First-principles data

A surface Al atom (bonded to 3 N and F; 1.8 Å below the adsorbate-free surface's top heavy atom; one of 2 alike) beside intact adsorbed HBr on AlN(0001) with 3/4 ML of F (1 ML = one per top-layer Al atom) (surface coverage 1.00 nm⁻²) was studied in PBEsol ΔSCF on r2SCAN+rVV10 geometries (remark: its lab check passed, but had no case like this; the slab has an unscreened polarization field; the slab's own field lowers the top's lines by roughly 0.55 eV against the substrate's; at best metastable, as a reacted form is lower; a bond of the surface opens), where its core-level Al 2p3/2 binding-energy shift (relative to the substrate's own line) equals 0.86 eV.
Within PBEsol on HSE06 geometries, an N dangling bond (backed by three Ga) with S in place of the N (charge 0; 0.6 Å into the GaN from the interface at the N face (000-1) of GaN; nearest its centre are S at 0.0 Å, Ga at 2.2 Å and Ga at 2.2 Å) in a stack of Al2SiO5/GaN(0001) (remark: atoms' shifts narrowly missed their lab check; one small model of the interface) is found to have an initial-state N 1s binding-energy shift caused by the defect (mean over 3 atoms 3.3 Å from the defect's centre, the lower in value of 2 sorts there) of -0.03 eV, an initial-state N 1s binding-energy shift caused by the defect (one atom 3.3 Å from the defect's centre, the higher in value of 2 sorts there) of 0.03 eV, an initial-state Al 2p binding-energy shift caused by the defect (one atom 3.4 Å from the defect's centre) of 0.05 eV, an initial-state N 1s binding-energy shift caused by the defect (mean over 2 atoms 3.5 Å from the defect's centre) of 0.11 eV and an initial-state Al 2p binding-energy shift caused by the defect (one atom 3.5 Å from the defect's centre) of 0.04 eV.